{"formula": "Zr3O", "sg": "P6322", "case": "Cl substituting for O, 1 in 6", "xc": "SevenNet-0 (machine-learned potential)", "substitutional energy [eV]": 4.25}
{"formula": "zirconium(IV) fluoride", "sg": "Ccce", "case": "two-dimensional crystal, 1L", "xc": "AM05", "electron affinity χ [eV]": 4.21}